* BaCaZr2O6 [P4/mmm], on the lattice of SrCaZr2O6: r2SCANh calculated E$_{gap}$ 4.66 eV
* Mn$_{3}$Ge [#221], using the Ni$_{3}$Ge cell parameters: PBEsol calculated E$_{gap}$ 0.00 eV [lab value: unstrained Mn3Ge (phase not stated): band gap 0 eV (a metal, no gap)]
* monoclinic SnHfTe3S [Pm, no. 6], applied [010]–[100] shear of +4.5%: PBE+D3(BJ) calculated E$_{gap}$ 0.00 eV
* Y$_{2}$ScGaN$_{4}$ [#166]: HSE06+D3(BJ)-ATM calculated E$_{gap}$ 1.61 eV
* Al$_{3}$As$_{2}$Sb [#156]: r2SCAN+D3(BJ) calculated E$_{gap}$ 1.07 eV
* MoSnS$_{2}$Se$_{2}$, sheet: rev-vdW-DF2 calculated E$_{gap}$ 0.00 eV
* Mn$_{3}$InO$_{6}$ [#146]: LDA (remark: not the ground state) calculated E$_{gap}$ 0.00 eV
* Bi$_{8}$Te$_{9}$ [#166], (0001) plane strained biaxially by -1%: r2SCAN+D3(BJ) (remark: doubtful: the gap is so narrow that the bands may be crossed or inverted) calculated E$_{gap}$ 0.02 eV